First-principles data

Within r2SCAN, hexagonal Zr<sub>2</sub>BTe in P6<sub>3</sub>/mmc is found to have a density of states within about 0.2 eV of the Fermi energy of 0.481 states/eV per atom.
Within LDA, ε1-Cu3Ge in Pmmn (+3% biaxial strain in the (010) plane, other dimensions held) is found to have a density of states within about 0.2 eV of the Fermi energy of 0.295 states/eV per atom.
Within BEEF-vdW, tetragonal WMo<sub>8</sub> in I4/mmm (+3.6% isotropic strain within the (100) plane) is found to have a density of states within about 0.2 eV of the Fermi energy of 0.669 states/eV per atom.
Within HSE06, orthorhombic Ba<sub>2</sub>Pt<sub>2</sub>SnSbGe<sub>4</sub> in Amm2 is found to have a density of states within about 0.2 eV of the Fermi energy of 0.302 states/eV per atom.
Within HSE06, tetragonal Pt<sub>5</sub>Sn<sub>2</sub> in P4/mmm is found to have a density of states within about 0.2 eV of the Fermi energy of 0.155 states/eV per atom.
Within r2SCAN, PtIn4 in Pm-3m is found to have a density of states within about 0.2 eV of the Fermi energy of 0.528 states/eV per atom.
tetragonal Pd<sub>2</sub>CdCu<sub>3</sub> in P4/mmm was studied in r2SCAN, where its density of states within about 0.2 eV of the Fermi energy equals 0.276 states/eV per atom, its direction-averaged ω<sub>p</sub> equals 6.340 eV, its Drude plasma frequency for light polarized in the basal plane equals 6.592 eV, its Drude plasma energy ħω_p along the c axis equals 5.805 eV, its direction-averaged resistivity scaling figure of merit (ρ<sub>0λ</sub>) equals 10.88 10⁻¹⁶ Ω m² and its resistivity–mean free path product in the basal plane equals 9.940 10⁻¹⁶ Ω m².
tetragonal SrAuZn<sub>2</sub>Sn in I4mm was studied in PBEsol, where its density of states within about 0.2 eV of the Fermi energy equals 0.366 states/eV per atom.
Within PBEsol, VTa2N3 in R32 is found to have a density of states within about 0.2 eV of the Fermi energy of 0.059 states/eV per atom, a VRH shear modulus G of 248.7 GPa, an E<sub>VRH</sub> of 605.5 GPa, a C11 of 645.3 GPa, a C12 of 220.2 GPa and a C13 of 156.2 GPa.
Within rVV10, BAl3N2As2 in Cm is found to have a density of states within about 0.2 eV of the Fermi energy of 0.042 states/eV per atom.
tetragonal Cd<sub>2</sub>OTe in I-42d (under biaxial strain of +3% in the (001) plane, other dimensions fixed) was studied in PBEsol, where its density of states within about 0.2 eV of the Fermi energy equals 0.161 states/eV per atom, its energy difference ΔE with respect to the unstrained lattice equals 16.54 meV per atom and its mean biaxial stress (tension positive) equals 3.561 GPa.
Within r2SCAN, monoclinic ZnSn in C2/m is found to have a density of states within about 0.2 eV of the Fermi energy of 0.376 states/eV per atom.
Ge2Sn4SiC in Amm2 (+0.8% uniaxial strain along [100]) was studied in PBEsol, where its density of states within about 0.2 eV of the Fermi energy equals 0.222 states/eV per atom, its energy difference ΔE with respect to the unstrained lattice equals 0.299 meV per atom and its uniaxial tensile stress (negative in compression) equals 0.487 GPa.
Within OFR2, tetragonal CaRh<sub>2</sub>GaSi in I4mm (15 GPa) is found to have a density of states within about 0.2 eV of the Fermi energy of 0.400 states/eV per atom.
Within r2SCAN, Cr3Si-type V<sub>3</sub>Ge (shear strain of +3.6% between the [001] and [110] directions) is found to have a density of states within about 0.2 eV of the Fermi energy of 1.357 states/eV per atom, an energy difference ΔE with respect to the unstrained lattice of 2.431 meV per atom and a tangential stress of 1.921 GPa.
Within LAK, tetragonal CoAl<sub>4</sub> in I4/m is found to have a density of states within about 0.2 eV of the Fermi energy of 0.394 states/eV per atom.
Within OFR2, tetragonal HfAu<sub>2</sub> in I4/mmm is found to have a density of states within about 0.2 eV of the Fermi energy of 0.487 states/eV per atom and a Fermi velocity averaged over the Fermi surface of 3.197 10⁵ m/s.
Within SG4, rhombohedral CrB<sub>3</sub> in R-3m is found to have a density of states within about 0.2 eV of the Fermi energy of 0.212 states/eV per atom.
tetragonal AuInSb<sub>2</sub> in P4mm was studied in LDA, where its density of states within about 0.2 eV of the Fermi energy equals 0.477 states/eV per atom.
cubic HfFe<sub>5</sub> in F-43m was studied in HSE06, where its density of states within about 0.2 eV of the Fermi energy equals 0.190 states/eV per atom, its near-E<sub>F</sub> spin polarization equals 33.62 %, its VRH shear modulus G equals 86.32 GPa, its E<sub>VRH</sub> equals 218.0 GPa, its C11 equals 260.4 GPa and its C12 equals 99.34 GPa.
monoclinic MoNiSi<sub>2</sub> in Cm was studied in MVS, where its density of states within about 0.2 eV of the Fermi energy equals 0.505 states/eV per atom and its Fermi velocity averaged over the Fermi surface equals 2.875 10⁵ m/s.
trigonal In<sub>3</sub>P<sub>2</sub>As in P-3m1 (uniaxially strained by +1% along [0001]) was studied in HSE06, where its density of states within about 0.2 eV of the Fermi energy equals 0.356 states/eV per atom.
Within rev-vdW-DF2, orthorhombic Au<sub>2</sub>ScF<sub>5</sub> in Immm (6 GPa) is found to have a density of states within about 0.2 eV of the Fermi energy of 0.253 states/eV per atom.
Within BEEF-vdW, Ta2Ti3VC3 in P3m1 is found to have a density of states within about 0.2 eV of the Fermi energy of 0.820 states/eV per atom.